ordered GePoTe0.5S0.5 [Pm, no. 6] (superlattice with 1/1 periodicity) was studied in rev-vdW-DF2, where its mean interatomic distance between tellurium and its 2 nearest neighbouring atoms equals 2.765 Å and its mean interatomic distance between sulfur and its 2 nearest neighbouring atoms equals 2.462 Å. Within HSE06, Cs2AuCuTe2 [C2/m] is found to have a mean interatomic distance between tellurium and its 2 nearest neighbouring atoms of 2.542 Å.